{"compound": "amorphous phase of Nb2O5", "system": "one H2O molecule", "method": "rev-vdW-DF2 on r²SCAN+rVV10 geometries", "remark": "not checked against measurements; a learned potential made the glass; for the intact gas, which may also react with the glass; in some cells counted from a lower form of the glass", "median lowest-site insertion energy E_ins (5 cells, free-gas reference, negative = bound) [eV]": -1.10}
{"compound": "amorphous phase of TiO2", "system": "one N2 molecule", "method": "PBE0-D3(BJ) on r²SCAN+rVV10 geometries", "remark": "not checked against measurements; a learned potential made the glass", "median lowest-site insertion energy E_ins (5 cells, free-gas reference, negative = bound) [eV]": 1.07}
{"compound": "amorphous phase of As2Se3", "system": "one He atom", "method": "rev-vdW-DF2 on r²SCAN+rVV10 geometries", "remark": "not checked against measurements; a learned potential made the glass", "median lowest-site insertion energy E_ins (5 cells, free-gas reference, negative = bound) [eV]": 0.02}